Calculated properties

According to r2SCAN + Landauer transport, O at the Σ5 (210)[001] symmetric tilt grain boundary in fcc Rh (interstitial, 3.1 solute atoms per nm²) (remark: this method missed its lab check on pure metals' clean boundaries; may not be converged) has an increase in resistance-area product over the clean boundary of 0.111 fΩ m², a resistance-area product of 0.420 fΩ m², a 1 − T̄ (T̄ = mean electron transmission probability) of 49.7 % and a ballistic Landauer conductance per unit area of 1.183 ×10¹⁵ S/m².

At the PBEsol + Landauer transport level, the interstitially C-doped (2 -3 5)/(-1 0 -1) asymmetric GB (104°) in the MnP-type phase of NiSi (site ranked 3 of 147 by stability with a machine-learned interatomic potential (1 = most stable), 0.79 solute atoms/nm²) (remark: the same calculation in r2SCAN missed its lab check on pure metals' clean boundaries; may depend on the cell's size; may not be converged) shows an increase in resistance-area product over the clean boundary of -0.085 fΩ m², a resistance-area product of 1.76 fΩ m², a mean electron reflectance with the (2 -3 5) grain as the incident side of 49.8 %, a mean electron reflectance with the (-1 0 -1) grain as the incident side of 53.6 % and a ballistic Landauer conductance per unit area of 0.2931 ×10¹⁵ S/m².

At the PBEsol + Landauer transport level, interstitial-C-containing asymmetric Σ27 GB in bcc Mo, planes (1 -4 1)/(-11 -4 5), misorientation angle 35.4° (site ranked 21 of 67 by stability with a machine-learned interatomic potential (1 = most stable), 0.79 solute atoms/nm²) (remark: the same calculation in r2SCAN missed its lab check on pure metals' clean boundaries) shows an increase in resistance-area product over the clean boundary of 0.015 fΩ m², a resistance-area product of 0.923 fΩ m², a mean electron reflectance with the (1 -4 1) grain as the incident side of 54.1 %, a mean electron reflectance with the (-11 -4 5) grain as the incident side of 53.4 % and a ballistic Landauer conductance per unit area of 0.5825 ×10¹⁵ S/m².

At the LAK + Landauer transport level, phosphorus at the symmetric [1-10] tilt boundary Σ3 (112) of fcc copper (occupying Cu lattice sites, 6.39 solutes per nm²) (remark: the same calculation in r2SCAN missed its lab check on pure metals' clean boundaries; may not be converged) shows an increase in resistance-area product over the clean boundary of 0.58 fΩ m², a resistance-area product of 0.690 fΩ m², a 1 − T̄ (T̄ = mean electron transmission probability) of 43.7 % and a ballistic Landauer conductance per unit area of 0.6332 ×10¹⁵ S/m².

At the PBEsol + Landauer transport level, interstitial C at the asymmetric 53-degree grain boundary (12 -10 -2 3)/(-4 -6 10 13) in hcp Ru (site ranked 64 of 123 by stability with a machine-learned interatomic potential (1 = most stable), 0.77 solute atoms/nm²) (remark: the same calculation in r2SCAN missed its lab check on pure metals' clean boundaries) shows an increase in resistance-area product over the clean boundary of 0.020 fΩ m², a resistance-area product of 0.807 fΩ m², a mean grain-boundary reflection probability for electrons from the (12 -10 -2 3) grain of 52.5 %, a mean grain-boundary reflection probability for electrons from the (-4 -6 10 13) grain of 59.6 % and a ballistic Landauer conductance per unit area of 0.6941 ×10¹⁵ S/m².

At the PBEsol + Landauer transport level, interstitial B at the Σ5 (210)[001] symmetric tilt grain boundary in CsCl-type NiAl (1.36 solute atoms per nm²) (remark: the same calculation in r2SCAN missed its lab check on pure metals' clean boundaries; may not be converged) shows an increase in resistance-area product over the clean boundary of 0 fΩ m², a resistance-area product of 0.783 fΩ m², a 1 − T̄ (T̄ = mean electron transmission probability) of 44.5 % and a ballistic Landauer conductance per unit area of 0.5678 ×10¹⁵ S/m².

At the r2SCAN + Landauer transport level, Sn on Si sites of the (011) twin boundary in the C54 polymorph of TiSi2 (coverage of 3.53 solute atoms per nm², with c the longest axis and a the shortest) (remark: this method missed its lab check on pure metals' clean boundaries; may not be converged) shows an increase in resistance-area product over the clean boundary of 0.171 fΩ m², a resistance-area product of 0.998 fΩ m², a 1 − T̄ (T̄ = mean electron transmission probability) of 37.9 % and a ballistic Landauer conductance per unit area of 0.3798 ×10¹⁵ S/m².

At the LAK + Landauer transport level, C at the Σ5 (210)[001] symmetric tilt grain boundary in fcc Ir (interstitial, 1.21 solute atoms per nm²) (remark: the same calculation in r2SCAN missed its lab check on pure metals' clean boundaries; may not be converged) shows an increase in resistance-area product over the clean boundary of 0.004 fΩ m², a resistance-area product of 0.488 fΩ m², a 1 − T̄ (T̄ = mean electron transmission probability) of 49.6 % and a ballistic Landauer conductance per unit area of 1.017 ×10¹⁵ S/m².

At the LAK + Landauer transport level, a symmetric Σ9 (221)[1-10] tilt boundary with Ru-for-Al substitution in RuAl (CsCl prototype) (GB solute coverage = 3.75 atoms nm⁻²) (remark: the same calculation in r2SCAN missed its lab check on pure metals' clean boundaries; may not be converged) shows an increase in resistance-area product over the clean boundary of 0.65 fΩ m², a resistance-area product of 1.55 fΩ m², a 1 − T̄ (T̄ = mean electron transmission probability) of 68.1 % and a ballistic Landauer conductance per unit area of 0.4392 ×10¹⁵ S/m².

According to r2SCAN + Landauer transport, interstitial fluorine in the Σ5 (210)[001] symmetrical tilt boundary of L1_2-ordered Al3Sc (GB solute coverage = 0.89 atoms nm⁻²) (remark: this method missed its lab check on pure metals' clean boundaries) has an increase in resistance-area product over the clean boundary of 0.26 fΩ m², a resistance-area product of 1.80 fΩ m², a 1 − T̄ (T̄ = mean electron transmission probability) of 50.9 % and a ballistic Landauer conductance per unit area of 0.2825 ×10¹⁵ S/m².

At the PBEsol + Landauer transport level, the fluorite CoSi2 Σ11 (113)[1-10] symmetric tilt boundary with Ti replacing Co (GB solute coverage = 1.07 atoms nm⁻²) (remark: the same calculation in r2SCAN missed its lab check on pure metals' clean boundaries; may not be converged) shows an increase in resistance-area product over the clean boundary of -0.15 fΩ m², a resistance-area product of 1.73 fΩ m², a 1 − T̄ (T̄ = mean electron transmission probability) of 58.3 % and a ballistic Landauer conductance per unit area of 0.3379 ×10¹⁵ S/m².

At the PBEsol + Landauer transport level, Cu substituting for Al at the asymmetric 31° grain boundary (-5 -3 4)/(-3 2 1) in θ-CuAl2 (most stable configuration found, antisite areal density 7.25 nm⁻²) (remark: the same calculation in r2SCAN missed its lab check on pure metals' clean boundaries; includes any change in the boundary's own structure; may depend on the cell's size) shows an increase in resistance-area product over the clean boundary of 0.313 fΩ m².

At the PBEsol + SOC + Landauer transport level, Ni at the Σ3 [1-10] symmetric tilt grain boundary with (111) boundary plane in bcc W (interstitial solute, N/A = 1.44 nm⁻²) (remark: the same calculation in r2SCAN missed its lab check on pure metals' clean boundaries; may not be converged) shows an increase in resistance-area product over the clean boundary of -0.18 fΩ m², a resistance-area product of 1.26 fΩ m², a 1 − T̄ (T̄ = mean electron transmission probability) of 50.0 % and a ballistic Landauer conductance per unit area of 0.3957 ×10¹⁵ S/m².